DFT-r2SCAN predicts that (213̄1) twin in hcp Ru doped with Cl at the boundary (optimal segregation site, A = 0.93 nm² per solute atom) has a nearest Ru neighbour distance from the Cl solute of 2.35 angstrom, a Bader charge of solute Cl of -0.50 e and a Voronoi volume V_V of solute Cl of 16.6 Å3.